Computed values

A nearest-neighbor Sc_{Si}–Cl_{C} pair in 4H-silicon carbide (P6₃mc) (4H, q = -2, C site (4 × Si at 1.88–1.90 Å) + Si site (4 × C at 1.88–1.89 Å)) was studied in r2SCAN meta-GGA (remark: such values missed their lab check), where its initial-state C 1s binding-energy shift from the perfect crystal (one atom 3.8 Å from the defect's centre, the lower in value of 2 sorts there) equals -0.58 eV and its initial-state C 1s binding-energy shift from the perfect crystal (one atom 3.8 Å from the defect's centre, the higher in value of 2 sorts there) equals -0.26 eV.